{"formula": "BeHBr", "sg": "Cmc21, orthorhombic", "xc": "r²SCAN+rVV10", "hole mass (along b) [m_e]": 0.93, "hole mass (along a) [m_e]": 1.6, "hole mass (along c) [m_e]": 1.8}
{"formula": "BaTeF6", "sg": "C2/m, monoclinic", "xc": "r2SCAN", "field gradient Vzz (Ba) [×10²¹ V/m²]": -0.066, "field gradient's asymmetry (Ba)": 1, "quadrupole coupling size (Ba) [MHz]": 0.378, "highest NQR line (Ba) [MHz]": 0.218, "field gradient Vzz (Te) [×10²¹ V/m²]": 0.031, "field gradient's asymmetry (Te)": 0.54}
{"formula": "PdAu2Sn2Sb2", "sg": "C2/m", "xc": "r2SCAN", "colour CIELAB (L*)": 87, "colour CIELAB (a*)": -1, "colour CIELAB (b*)": 0.00, "colour CIELAB (C*)": 1}
{"formula": "Cs3Ge2I4Cl3", "sg": "Imm2, orthorhombic", "xc": "r²SCAN+rVV10", "energy above hull [meV/atom]": 44, "cohesive energy [eV/atom]": 3.00, "density [g/cm³]": 4.17, "formation energy with spin-orbit coupling [eV/atom]": -1.311}
{"formula": "Sr2HfZrAs4", "sg": "P2/m, monoclinic", "xc": "r2SCAN", "volume [Å³ per atom]": 24.8}
{"formula": "LiZnIn2Br5", "sg": "Cmc21, orthorhombic", "xc": "r²SCAN+rVV10", "electrons per atom (filled shells, Zn 3d)": 10, "band centre from the valence band top (filled shells, Zn 3d) [eV]": -7.40, "electrons per atom (filled shells, In 5s)": 1.9, "band centre from the valence band top (filled shells, In 5s) [eV]": -2.80, "electrons per atom (filled shells, In 5p)": 0.9, "electrons per atom (filled shells, Br 4p)": 5.5}
{"formula": "Li2AcPuF8", "sg": "I-4, tetragonal", "xc": "r2SCAN", "nearest neighbours (Li–F) [Å]": 1.90, "nearest neighbours (Pu–F) [Å]": 2.37, "nearest neighbours (Ac–F) [Å]": 2.48}
{"formula": "Rb2MnU3O11", "sg": "R-3c, rhombohedral", "xc": "r²SCAN+U", "elastic constant (C11) [GPa]": 197, "elastic constant (C12) [GPa]": 124, "elastic constant (C13) [GPa]": 52.8, "elastic constant (C33) [GPa]": 141, "elastic constant (C44) [GPa]": 44.1, "elastic constant (C14) [GPa]": -0.9}